Calculations on Rh8Al7Sb [I4/mmm, tetragonal] (short dopant–dopant distance) with r²SCAN yield a minimum Sb–Sb separation of 3.332 Å.
With HSEsol, we obtain for a neutral nitrogen self-interstitial (N_i) in Zr5N5O2 [C2/m, monoclinic] (36-site supercell) a density of states within about 0.4 eV of the Fermi energy of 0.074 states/eV per atom.
Calculations on Cu3V2O8 [P21/c] with HSEsol (remark: not the ground state) yield a calculated gap between the highest occupied and lowest unoccupied levels of 2.522 eV and a maximum spin magnetic moment on a single atom of 0.755 μB.
With PBEsol, we obtain for a neutral In-on-P antisite (next to 4 Al) in InAl5P6 [C222] (24-atom cell, from the pure elements) an energy of formation of 3.78 eV.
Calculations on TiMoSi [Pnma, orthorhombic] with MS-B86bl yield a density of states within about 0.4 eV of the Fermi energy of 0.488 states/eV per atom.
With AM05, we obtain for MgCuAgTiS4 [I-4, tetragonal] a compression modulus of 70 GPa.
With r²SCAN, we obtain for TaRh3 [R-3m, rhombohedral] a density of states within about 0.4 eV of the Fermi energy of 0.559 states/eV per atom, a Voigt–Reuss–Hill shear modulus of 169.9 GPa, a Hill-averaged Young's modulus of 425.7 GPa, a ν_H of 0.253, a longitudinal sound speed in the polycrystalline material of 6.036 km s⁻¹ and a polycrystalline transverse sound velocity of 3.472 km s⁻¹.
With LDA, we obtain for Si substituting for O in tetragonal BaO2 [I4/mmm] (1 in 16) a calculated largest energy gap near the Fermi level of 1.281 eV and a calculated gap between the highest occupied and lowest unoccupied levels of 0.250 eV.